| formula | symmetry | case | theory | average DOS within approximately ±0.4 eV of the Fermi level [states/eV per atom] |
|---|---|---|---|---|
| TiNbWCo9 | Amm2 | substitutional Ir on the Co site (next to 8 Co, 2 Nb and 2 W), 1 out of 18 | DFT-HSE06 | 0.360 |
| Sr2Pd4ZnP3 | P-4m2 | substitutional Cd on the Pd site (site 1 of 3), 1 out of 16 | DFT-HSE06 | 0.344 |